Computed values

Calculations on a sheet of Au2BrI (P42cm) (4 layers) with optB88-vdW (remark: doubtful) yield an electron affinity of 3.4 eV.